Calculated properties

Zr3Fe2Au in P4/mmm, no. 123 by DFT (r2SCAN) (remark: doubtful: it includes the strain energy of another functional's geometry) -> E_f -0.16 eV atom⁻¹
Cs2Fe4SbP3 in Amm2, no. 38 by DFT (PBEsol) -> E_f -0.41 eV atom⁻¹
Cd3HgGe2Te8 in C2, no. 5 by DFT (PBEsol) -> E_f -0.16 eV atom⁻¹
Bi2In2Sb2Te9 in C2/m, no. 12 by HSE06+D3(BJ) (remark: doubtful: it includes the strain energy of another functional's geometry) -> E_f -0.22 eV atom⁻¹